In4SnSe8 (space group R3m) (at 600 K) was studied in r²SCAN+rVV10, where its lattice thermal conductivity along the a axis equals 0.85 W m⁻¹ K⁻¹, its lattice thermal conductivity κl in the b direction equals 0.85 W m⁻¹ K⁻¹ and its κL along c equals 0.91 W m⁻¹ K⁻¹.
Within r²SCAN, HfPbS3 (space group Pnma, No. 62) is found to have a static relative permittivity of 24.0.